{"formula": "WFe2Ni", "sg": "P4/mmm", "case": "(001) in-plane biaxial strain of +1.6%, no out-of-plane cell relaxation", "xc": "PBEsol+DMFT", "largest lasting moment of a d shell in the paramagnet [μB]": 0.581, "largest instantaneous moment of a d shell [μB]": 1.859, "mass enhancement of the quasiparticles": 1.751}
{"formula": "SnClF3", "sg": "Cmcm", "case": "external pressure of 4 GPa", "xc": "PBEsol+D3(BJ)", "remark": "without LO-TO splitting", "highest zone-center phonon [cm-1]": 656}